Calculated properties

fluorinated rutile SnO2(110) surface with F coverage of 9.3 nm⁻², ligand transfer F* + Hhfac → hfac* + HF, which hands hfac to a top Sn atom (originally bonded to 5 O and 1 F), cell area 1.29 nm²
functional: r2SCAN+rVV10
remark: not checked against measurements; sensitive to the slab's thickness
adsorption energy before reaction (negative if bound): -0.70 eV
ΔE_rxn (separated reactants → adsorbed products, before desorption): 0.00 eV
net reaction energy including product desorption, relative to the separated reactants, for the lowest-energy surface form found: 0.27 eV

Ge(110) surface with each topmost Ge atom bonded to one H atom, etch step (*Ge)(*GeH)2Ge(OH) + H2O(g) → (*Ge)(*GeH)Ge(OH)2 + *GeH2 (H2O breaking the Ge-Ge chain bond), in-plane cell area of 1.36 nm²
functional: RPBE//r2SCAN+rVV10
remark: not checked against measurements
reactant adsorption energy (negative if bound): -0.11 eV
energy of reaction (infinitely separated reactants to product): 1.52 eV

fluorinated β-Ga2O3(010), with 11.6 F per nm², ligand transfer F* + TiBr4 → Br* + TiFBr3, which hands Br to a top Ga atom (originally bonded to 3 F and 2 O), 1.37 nm² cell
functional: rev-vdW-DF2//r2SCAN+rVV10
remark: not checked against measurements; the surface is metastable, as it has a lower form
adsorption energy before reaction (negative if bound): -1.22 eV
net reaction energy including product desorption, relative to the separated reactants: -0.76 eV
ΔE_rxn (separated reactants → adsorbed products, before desorption): -1.07 eV
energy to desorb the gaseous product: 0.30 eV

InAs (111)B (clean, 2x2 reconstruction), reaction Ga(C2H5)3(g) → Ga(C2H5)2* + C2H5* (dissociative adsorption) at two atoms of one trimer (bare As and bare As), surface supercell of 1.92 nm²
functional: RPBE//r2SCAN+rVV10
remark: not checked against measurements
adsorption energy before reaction (negative if bound): 0.38 eV
reaction energy at the most stable site found, from separated reactants to product: 0.01 eV